We ran DFT-PBEsol on the band of the torsion of OH2 bonded to La (mixed with the torsion of OH bonded to Si; one mode per cell) at the reacting site before the step La-O-H* + HfCl4 → La-O-HfCl3* + HCl (earlier: LaCp3 binds at O-H and loses Cp as CpH, then H2O replaces the grafted group's Cp with OH, releasing CpH (twice)) on low-cristobalite SiO2(101) (single-silanol coverage: 4.9 nm⁻²) (1.6 nm² surface cell) (remark: not checked against measurements; other bonds also changed, which the equation doesn't show; less sure, as it couples to atoms that were held; rough, from few k-points) and found that its integrated IR absorption intensity per cell, summed over both in-plane polarisations is 7.9 km/mol. When the band of the antisymmetric Mo-Cl stretch of Cl bonded to Mo (mixed with the motion of the slab's own bonds; 2 modes per cell) at the reacting site after the step Si-H* + MoOCl4 → Si-MoOCl3* + HCl on H-passivated Si(100)-2×1 surface made up of H–Si–Si–H dimers (1.2 nm² surface cell) is calculated with DFT-PBEsol (remark: not checked against measurements; the product may have lower forms; less sure, as it couples to atoms that were held), the per-cell infrared absorption intensity for light polarized normal to the surface is 2.2 km/mol. We ran rev-vdW-DF2 on the band of the Si-N stretch of NH2 bonded to Si (mixed with the motion of the slab's own bonds; the higher in wavenumber of 2 such; 4 modes per cell) at the reacting site before the step N-H* + SiMe3(NMe2) → N-SiMe3* + HNMe2 on amorphous Si3N4 with surface NH2 (4.3 nm⁻²) and NH (4.3 nm⁻²) (1.2 nm² surface cell) (remark: not checked against measurements; one small patch, and a learned potential made the glass) and found that its per-cell infrared absorption intensity for light polarized normal to the surface is 54 km/mol. We ran r²SCAN+rVV10 on the band of the antisymmetric Ru-O stretch of O bonded to three Ru (4 modes per cell) at the reacting site after the step O2 → O* + O* (O2 dissociates at its O-O bond) on clean Ru(0001) (1.0 nm² surface cell) (remark: not checked against measurements; the product may have lower forms) and found that its per-cell infrared absorption intensity for light polarized normal to the surface is 0.2 km/mol. We ran DFT-PBEsol on the band of the bend of OH bonded to Hf (one mode per cell) at the reacting site before the step O-H* + Si(nPr)Cl3 → O-Si(nPr)Cl2* + HCl on hydroxylated monoclinic HfO2(-111), with 2.3 terminal OH and 2.3 bridging OH per nm² (1.3 nm² cell) (remark: not checked against measurements; rough, from few k-points) and found that its integrated IR absorption intensity per cell, summed over both in-plane polarisations is 74 km/mol.